Computed values

compound & space group & system & theory & remark & result & expt. \\
\hline
rhombohedral NaScPb$_{2}$O$_{6}$ & R3 & (10$\bar{1}$0) plane strained biaxially by +1%, remaining dimensions unchanged & PBEsol & - & strain energy per atom 1.968 meV atom⁻¹; avg. in-plane stress (+ = tension) 2.319 GPa & - \\
tetragonal SmLa$_{2}$O$_{4}$Br & P4/mmm & - & MACE-MPA-0 (machine-learned potential) & - & E$_{form}$ -3.4 eV atom⁻¹ & - \\
cubic Ca$_{6}$Sn$_{2}$NF & Fm$\bar{3}$m & - & HSE06 & - & theoretical band gap E$_{g}$ 0.6 eV & - \\
tetragonal Au$_{4}$Cu & I4/mmm & - & r2SCAN & - & mean atomic volume 16 A^3/atom & - \\
tetragonal Ta$_{5}$Mo & P4/mmm & - & MS-PBEl & - & average DOS within approximately ±0.2 eV of the Fermi level 1.090 states/eV per atom & - \\
Na2CaHfTe4 & P2/m, #10 & (001)-plane biaxial strain: -1.6% & HISS+SOC & - & theoretical band gap E$_{g}$ 0.8 eV & - \\
tetragonal LiSrSb & P4/nmm & - & PBEsol & - & min. optical phonon freq. at Γ (imag. as negative) 73.12 1/cm & - \\
rhombohedral Mg$_{2}$Zn$_{3}$Se$_{2}$Te$_{3}$ & R3m & - & r2SCAN & without LO-TO splitting & ω$_{max}$(Γ) 301 1/cm & - \\
tetragonal AgMg$_{2}$GaS$_{4}$ & I$\bar{4}$2m & - & r2SCAN & - & m$_{e}$* 0.24 m_0 & - \\
tetragonal Y$_{2}$SeOF$_{2}$ & P4mm & - & PBEsol & - & largest normal-mode wavenumber at the simulation cell's Brillouin-zone center 541.5 1/cm & - \\
rhombohedral Ti$_{3}$NbC$_{2}$ & R$\bar{3}$m & - & MACE-MPA-0 (machine-learned potential) & - & E$_{form}$ -0.6 eV atom⁻¹ & - \\
Ni3MgC & Pm-3m & - & HSE06 & - & theoretical band gap E$_{g}$ 0.0 eV & band gap 0 eV (perovskite, a metal, no gap) \\
hexagonal VCrIr$_{3}$Mn$_{3}$ & P$\bar{6}$m2 & - & HSE06 & - & theoretical band gap E$_{g}$ 0.0 eV & - \\
HfZr2Pt3Zn3 & Amm2 & - & r2SCAN & - & mass density 12.20 g/cm^3; mean nearest-neighbour (NN) spacing 2.674 angstrom; unit cell dimension a 3.516 angstrom; unit-cell parameter b 12.35 angstrom; length of lattice vector c 7.163 angstrom; average distance from Zr to its 11 nearest neighbors 2.936 angstrom & - \\
orthorhombic AlB$_{4}$N$_{5}$ & Imm2 & - & GFN1-xTB (tight binding) & - & Voigt–Reuss–Hill shear modulus 221.9 GPa; Hill-averaged Young's modulus 533.5 GPa; ν$_{H}$ 0.202; empirical-model Hv 33.51 GPa; polycrystalline P-wave velocity 13.26 km s⁻¹ & - \\
monoclinic K$_{4}$CaSnSe$_{2}$Te$_{2}$ & Pm & - & PBEsol & without LO-TO splitting & ω$_{max}$(Γ) 253 1/cm & - \\